Calculated properties

When C on Si's site next to Mg on Si's site in 4H-SiC [P63mc] (on the hexagonal site of Si and the quasi-cubic site of Si, net spin 3 μB at charge +1 and 2 μB at charge 0) is calculated with DD-r²SCAN (remark: the spin is unsure; such values missed their lab check), the Eem for electron capture at q = +1 (vertical, if radiative) is 2.70 eV, the vertical electron photoionization energy of the defect in charge state 0 is 3.38 eV, the vertical luminescence energy for valence-band hole capture, initial defect charge 0 is 0.13 eV and the vertical optical transition energy for hole ionization at q = +1 is 0.80 eV.

When the silicon–vacancy complex (Si_Hf–V_O) in monoclinic hafnium(IV) oxide (O site with Hf coordination number 3 and average bond distance 2.08 Å, supercell moment 1 μB for charge +1, 0 μB for charge 0, metastable atomic arrangement for charge +1) is calculated with DFT-r2SCAN (remark: one charge is never the lowest (negative U); such energies were too low in their lab check), the Eem for electron capture at q = +1 (vertical, if radiative) is 0.59 eV and the vertical electron photoionization energy of the defect in charge state 0 is 3.31 eV.